Computed values

Crystal, Space group, Theory, Remark, Magnetic moment per atom [μB per atom], experiment
AgTeTl, "P4/nmm, tetragonal", DFT (r2SCAN), -, 0.00, -
CoCu2O4, "Fd-3m, cubic", r²SCAN+U, -, 0.14, -
Br9Cs3P2, "R3m, rhombohedral", r²SCAN+rVV10, -, 0.00, -
Cl6Hg3Ni2Te2, "P-3m1, trigonal", DFT (PBE), -, 0.00, -
FeNi2Sn2, P3m1, DFT (r2SCAN), -, 0.00, -
IrRh2Sn3Y3, "P-62m, hexagonal", DFT (r2SCAN), -, 0.00, -
NiSiTa, "P-62m, hexagonal", DFT (PBE), -, 0.00, -
FeO4Sb, "I4_1md, tetragonal", DFT (r2SCAN), -, 0.00, -
Li2CaAs2, I4/mmm, r²SCAN+rVV10, -, 0.00, -
BiSe2Tl, "R3m, rhombohedral", DFT (r2SCAN), -, 0.00, -
K3O2Rb, "P-4m2, tetragonal", DFT (r2SCAN), -, 0.00, -
Cl3IMnRb2, "I4mm, tetragonal", r²SCAN+U, -, 0.00, -
Al5Lu3Rh, "P-62m, hexagonal", DFT (r2SCAN), -, 0.00, -
Na2Sn4Sr, "C2/c, monoclinic", DFT (PBE), -, 0.00, -
GeHg3TeZr, "P4/nmm, tetragonal", DFT (r2SCAN), -, 0.00, -
Na2RuO4, P-62m, DFT (r2SCAN), -, 0.00, -
MnO6Ra2Si, "Pmc2_1, orthorhombic", r²SCAN+U, -, 0.00, -
LiNa2Ni3O8, "Pm, monoclinic", r²SCAN+U, the magnetic order is undecided, 0.07, -
Fe2N4NaP, "Pmn2_1, orthorhombic", DFT (r2SCAN), -, 0.00, -
AgGa2Cl8, C2/m, r²SCAN+rVV10, the magnetic order is undecided, 0.00, -
N2P, "Pa-3, cubic", DFT (r2SCAN), -, 0.00, -
Tl2CuFeCl6, P21/c, r²SCAN+U+rVV10, -, 0.30, -
As2LiSn2, "R-3m, rhombohedral", DFT (r2SCAN), -, 0.00, -
orthorhombic perovskite F3NaNi, -, DFT (PBE), -, 0.00, "F3NaNi (phase not stated): saturation moment per atom 0.0118 μB (in a saturating field, 77 K, weak ferromagnetic moment of canted antiferromagnet)"
Mn2NbO6, "P4_2/mnm, tetragonal", DFT (r2SCAN), -, 0.00, -
F6Pb2Sr, "P-62m, hexagonal", hybrid DFT (HSE06), -, 0.00, -
Cs4FeI2N2, "Immm, orthorhombic", r²SCAN+rVV10, -, 0.00, -
GaI6Rh, "Fdd2, orthorhombic", r²SCAN+D4, -, 0.00, -
Mn3PdRh3Sn, "R3m, rhombohedral", r²SCAN+rVV10, -, 1.75, -
AuLaSb2, "P4/nmm, tetragonal", DFT (PBE), -, 0.00, -
CsIO4, I41/a, DFT (r2SCAN), -, 0.00, -
Be2Nb2Zn, "P4/mbm, tetragonal", DFT (r2SCAN), -, 0.00, -